Computed values

* tetragonal Mo₂NiTi₃ [P4/mmm, no. 123], neutral titanium vacancy (8-fold site), 24-site supercell: r²SCAN+rVV10 average DOS within approximately ±0.4 eV of the Fermi level 1.061 states/eV per atom
* monoclinic Sn₅Te₆ [C2/m, no. 12]: HSEsol average DOS within approximately ±0.4 eV of the Fermi level 0.443 states/eV per atom
* monoclinic InLa₂NSr [P2/m, no. 10], gallium-on-indium substitution, 1 of 6 replaced: GGA-PBEsol average DOS within approximately ±0.4 eV of the Fermi level 0.632 states/eV per atom
* Pt2PdCu3 [P4/mmm], neutral Cu vacancy (next to 4 Cu, 4 Pd and 4 Pt), 54-atom cell: GAM average DOS within approximately ±0.4 eV of the Fermi level 0.947 states/eV per atom